With BEEF-vdW, we obtain for Ge substituting for In (site 2 of 2) in In2Al3BAs6 (space group Cm) (1 in 6) (remark: doubtful: it includes the strain energy of another functional's geometry) a substitution energy of 0.69 eV.

With r²SCAN, we obtain for Ge substituting for Si in gamma-Y2Si2O7 (space group P21/c) (1 in 8) a substitution energy of 3.83 eV.

Calculations on As on the Si site ($\mathrm{As_{Si}}$) in Ir$_3$NiSi$_2$ (space group P$\bar{4}$m2) (1 in 8) with r²SCAN yield a substitution energy of 1.23 eV.

With SG4, we obtain for Zr on the Ga site ($\mathrm{Zr_{Ga}}$) in Ga$_2$Te$_5$ (space group I4/m) (1 in 8) (remark: doubtful: it includes the strain energy of another functional's geometry) a substitution energy of 0.09 eV.

With r²SCAN, we obtain for Hf on the Ti site ($\mathrm{Hf_{Ti}}$) in TiTa$_5$ (space group P2$_1$/m) (1 in 4) a substitution energy of 0.23 eV.

Calculations on Gd on the Cd site ($\mathrm{Gd_{Cd}}$) in CdSiP$_2$ chalcopyrite (1 in 8) with HSE (remark: doubtful: it includes the strain energy of another functional's geometry) yield a substitution energy of -0.23 eV.

Calculations on a selenium-on-tellurium substitution (Se_Te) (site 4 of 4) in SnHfTe4 (space group Cmc21) (1 of 24 replaced) with DFT-LDA (remark: doubtful: it includes the strain energy of another functional's geometry) yield a substitution energy of -0.39 eV.

With r2SCAN+SOC, we obtain for Mo on the W site ($\mathrm{Mo_{W}}$) in WAl$_5$ (space group C2/c) (1 in 6) (remark: doubtful: it includes the strain energy of another functional's geometry) a substitution energy of -0.61 eV.

With GGA-PBEsol, we obtain for O on the N site ($\mathrm{O_{N}}$) in pyrite-type GeN$_2$ (1 in 16) a substitution energy of -0.50 eV.

With r2SCAN-L, we obtain for Mo on the Sc site ($\mathrm{Mo_{Sc}}$) in NaCl-type ScSe (1 in 16) (remark: doubtful: it includes the strain energy of another functional's geometry) a substitution energy of 3.44 eV.

Calculations on Be on the Fe site ($\mathrm{Be_{Fe}}$) (site 1 of 2) in Fe$_3$O$_4$ (space group Amm2) (1 in 18) with GGA-PBEsol (remark: doubtful: it relaxed to a cell whose proportions differ from the given one's by over 8%) yield a substitution energy of -2.31 eV.

Calculations on Nb on the Ta site ($\mathrm{Nb_{Ta}}$) in TiAl3-type TaPd$_3$ (1 in 9) with PET-OMat-S (machine-learned potential) yield a substitution energy of 0.24 eV.